Simulation summary

Calculations on a-Hf–Zr–O–N (19.8 at.% Hf, 17.6 at.% Zr, 38.2 at.% O and 24.4 at.% N) with r2SCAN with HSE06's shift (remark: a learned potential made the glass) yield a theoretical Tauc gap of 3.28 eV and a refractive index at 633 nm of 2.453.
Calculations on a-Ta–Si–Nb–O (23.1 at.% Ta, 4.7 at.% Si, 1.5 at.% Nb and 70.8 at.% O) with r2SCAN with HSE06's shift (remark: a learned potential made the glass) yield a theoretical Tauc gap of 4.58 eV and a refractive index at 633 nm of 2.000.
Calculations on a-Si–Ca–O (27.8 at.% Si, 8.3 at.% Ca and 63.9 at.% O) with r2SCAN with HSE06's shift (remark: a learned potential made the glass) yield a theoretical Tauc gap of 6.80 eV and a refractive index at 633 nm of 1.555.
With r2SCAN with HSE06's shift, we obtain for a-Al–Si–O (26.8 at.% Al, 11 at.% Si and 62.2 at.% O) (remark: a learned potential made the glass) a theoretical Tauc gap of 5.94 eV and a refractive index at 633 nm of 1.619.
Calculations on a-Nb–Ta–Si–O (16.2 at.% Nb, 9.9 at.% Ta, 2.9 at.% Si and 71 at.% O) with r2SCAN with HSE06's shift (remark: a learned potential made the glass) yield a theoretical Tauc gap of 4.27 eV and a refractive index at 633 nm of 2.075.
Calculations on a-GeTeS (atomic ratio Ge:Te:S = 32:35:33) with r2SCAN with HSE06's shift (remark: a learned potential made the glass; this method failed a lab check: Tauc gap, between like materials) yield a theoretical Tauc gap of 0.842 eV.
With r2SCAN with HSE06's shift, we obtain for a-Al–B–Ca–Si–O (17.9 at.% Al, 12.6 at.% B, 6.9 at.% Ca, 3.3 at.% Si and 59.3 at.% O) (remark: a learned potential made the glass) a theoretical Tauc gap of 6.52 eV and a refractive index at 633 nm of 1.594.
With r2SCAN with HSE06's shift, we obtain for a-Y–Ta–Ti–Sc–O (15.8 at.% Y, 8.4 at.% Ta, 7.7 at.% Ti, 3.2 at.% Sc and 64.9 at.% O) (remark: a learned potential made the glass) a theoretical Tauc gap of 4.52 eV and a refractive index at 633 nm of 2.100.
With r2SCAN with HSE06's shift, we obtain for a-Hf–Zr–Te–O (14.7 at.% Hf, 3.7 at.% Zr, 15 at.% Te and 66.7 at.% O) (remark: a learned potential made the glass) a theoretical Tauc gap of 3.95 eV and a refractive index at 633 nm of 2.111.
With r2SCAN with HSE06's shift, we obtain for a-Al–Hf–O–N (36 at.% Al, 7.4 at.% Hf, 32.3 at.% O and 24.3 at.% N) (remark: a learned potential made the glass) a theoretical Tauc gap of 4.42 eV and a refractive index at 633 nm of 1.969.
With r2SCAN with HSE06's shift, we obtain for a-Si–B–O–N (33.8 at.% Si, 4.6 at.% B, 35.7 at.% O and 25.9 at.% N) (remark: a learned potential made the glass) a theoretical Tauc gap of 5.18 eV and a refractive index at 633 nm of 1.672.
With r2SCAN with HSE06's shift, we obtain for a-Si–O–N (40.8 at.% Si, 14.2 at.% O and 45 at.% N) (remark: a learned potential made the glass) a theoretical Tauc gap of 4.76 eV and a refractive index at 633 nm of 1.924.